First-principles data

We ran PBEsol on tetragonal ZrNb4Mn5 (P4/mmm, no. 123) and found that its lattice constant a is 3.045 Å, its lattice constant c is 15.29 Å, its density is 8.637 g/cm³, its mean distance to the nearest neighbour is 2.617 Å and its shortest distance between two atoms is 2.587 Å.

We ran r²SCAN+SOC on a neutral vacancy on the Sc sublattice (V_{Sc}) in cubic ScAgZn2 (F-43m, no. 216) (supercell of 32 atoms) and found that its density of states within about 0.4 eV of the Fermi level is 0.404 states/eV per atom.